Calculated properties

## Cd2Zn2S3Te in R3m, No. 160
PBEsol results
elastic constant C44: 12.92 GPa
Poisson's ratio (Hill average): 0.359
longitudinal speed of sound in a polycrystal: 4.058 km/s
transverse speed of sound in a polycrystal: 1.903 km/s
elastic Debye temperature: 221.5 K